DFT results

When the magnesium chromium vanadium oxide Mg2CrV3O8 (R-3, rhombohedral) (600 K) is calculated with r2SCAN+U, the median phonon mean free path for heat conduction is 58 nm, the median group velocity of heat-carrying phonons is 4.1 km/s and the median relaxation time of heat-carrying phonons is 10 ps.
When the strontium calcium silver phosphide SrCaAg2P2 (P-3m1, trigonal) (300 K) is calculated with r²SCAN, the frequency below which phonons contribute 50% of κ_L is 60 cm⁻¹ and the frequency below which phonons contribute 90% of κ_L is 134 cm⁻¹.
When CrInO6Sb (P4_2nm, tetragonal) is calculated with r2SCAN+U, the phonon cut-off frequency ν_max is 778 cm⁻¹, the average phonon wavenumber is 384 cm⁻¹, the T_D derived from the average phonon frequency is 737 K, the largest phonon band gap is 20 cm⁻¹, the phonon zero-point energy E_ZP is 71.5 meV per atom and the gravimetric heat capacity at constant volume (298 K) is 0.432 J/g·K.
We ran r2SCAN+rVV10 on ClGaS (Pmn2_1, orthorhombic) and found that its Ga root mean square displacement (1D RMSD) at 298 K is 0.110 angstrom, its S root mean square displacement (1D RMSD) at 298 K is 0.107 angstrom and its Cl root mean square displacement (1D RMSD) at 298 K is 0.149 angstrom.
We ran r²SCAN on CDy2N2O2 (P-3m1, trigonal) and found that its Fröhlich α (electrons) is 2.18, its E_b (electron polaron) is 142 meV, its electron polaron effective mass is 1.1 m₀, its Fröhlich coupling constant α for holes is 5.37, its hole polaron binding energy is 365 meV and its mean energy of the longitudinal polar phonons is 62 meV.
We ran r²SCAN on the magnesium fluoride MgF2 (Pbcn, orthorhombic) and found that its hole polaron coupling constant α is 15 and its Fröhlich coupling constant α_e is 3.4.
We ran r2SCAN + SOC on electron carriers in AsBaCaMgP (Cmc2_1, orthorhombic) and found that its maximum power factor divided by relaxation time at 300 K is 4.2 ×10¹⁰ W/(m K² s), its maximum power factor divided by relaxation time at 600 K is 14 ×10¹⁰ W/(m K² s) and its maximum power factor divided by relaxation time at 900 K is 27 ×10¹⁰ W/(m K² s).
When holes in aluminum vanadium molybdenum oxide AlVMoO7 (Pnma, orthorhombic) is calculated with HSE06 + SOC, the thermopower at 300 K for a doping level of 1e+18 cm⁻³ is 684 μV/K, the thermopower at 300 K for a doping level of 1e+19 cm⁻³ is 486 μV/K, the thermopower at 300 K for a doping level of 1e+20 cm⁻³ is 289 μV/K and the thermopower at 300 K for a doping level of 1e+21 cm⁻³ is 105 μV/K.
When Ca3Ti2O7 (Cmc21) is calculated with r²SCAN, the largest linear electro-optic coefficient is 33.9 pm/V, the (n³r)_max is 370 pm/V and the maximum n³r/ε with ε along the applied field is 4.56 pm/V.
We ran r²SCAN on N5Si3Y (P2_12_12_1, orthorhombic) and found that its formation energy per atom is -1.44 eV per atom.
When the mercury zinc selenide Hg2ZnSe3 (Cc, monoclinic) is calculated with r2SCAN + SOC (remark: The undoped crystal's own electrons and holes change the coefficient by 10 μV/K or more up to 10¹⁹ per cm³ at 300 K, up to 10²⁰ at 600 K and up to 10²⁰ at 900 K, and the second set's often at heavier doping and lower temperature too. Those values, of which some even have their sign reversed, hang on the gap, and on giving electrons and holes the same relaxation time. r2SCAN usually makes a gap too narrow. HSE06 gives these bands a gap of 0.47 eV), the thermopower S at 300 K (undoped, direction of third-highest electrical conductivity) is -76 μV/K, the thermopower S at 600 K (undoped, direction of third-highest electrical conductivity) is -73 μV/K and the thermopower S at 900 K (undoped, direction of third-highest electrical conductivity) is -69 μV/K.
When CsPrS2 (R-3m) is calculated with r2SCAN+rVV10, the vibrational free energy F_vib at T = 50 K is 26 meV per atom, the vibrational free energy F_vib at T = 100 K is 20 meV per atom, the vibrational free energy F_vib at T = 200 K is -3 meV per atom, the vibrational free energy F_vib at T = 298 K is -38 meV per atom, the vibrational free energy F_vib at T = 600 K is -188 meV per atom and the vibrational free energy F_vib at T = 1000 K is -447 meV per atom.